## monoclinic Sb2STeSe (space group P2/m)
TPSSh results
remark: doubtful: it includes the strain energy of another functional's geometry
mixing enthalpy with respect to R-3m Sb2STe2 and R-3m Sb2SSe2: 4.600 meV per atom